First-principles data

Within PBEsol, the band of the symmetric Si-H stretch of SiH2 bonded to Ge and Si (one mode per cell) at the reacting site after the step Si2H6(g) → Si2H5* + H* (at the two atoms of one dimer (bare Si and bare Ge)) on otherwise H-covered Si(001)-2×1 (2.4 nm² cell) (remark: the product may have lower forms) is found to have an avg. bond length (stretching bonds) of 1.503 angstrom. Within rev-vdW-DF2, the band of the O-H stretch of OH bonded to Si (3 modes per cell) at the reacting site before the step O-H* + MoOCl4 → O-MoOCl3* + HCl on (101) surface of α-cristobalite SiO2 with 4.9 Q³ silanols/nm² (computational cell 1.6 nm² in area) is found to have an avg. bond length (stretching bonds) of 0.976 angstrom. Within r2SCAN+rVV10, the band of the antisymmetric N-H stretch of NH2 bonded to Si (one mode per cell) at the reacting site after the step N-H* + MoF6 → N-MoF5* + HF on β-Si3N4(0001) functionalized with NH2 at 6.0/nm² and NH at 6.0/nm² (computational cell 1.5 nm² in area) (remark: the product may have lower forms) is found to have an avg. bond length (stretching bonds) of 1.012 angstrom and a bond-projected interatomic force constant in Cartesian coordinates of 41.7 eV/Å².